DFT results

Compound	Space group	Case	Theory	Remark	γ_surf [J m-2]
(101) tetragonal TaAl6 surface	I4/mmm, No. 139	film thickness 8.4 Å	MS-B86bl	doubtful: it includes the strain energy of another functional's geometry	1.5
(100) tetragonal UOSe surface	P4/nmm, No. 129	film thickness 5.7 Å	PBEsol+SOC	-	1.1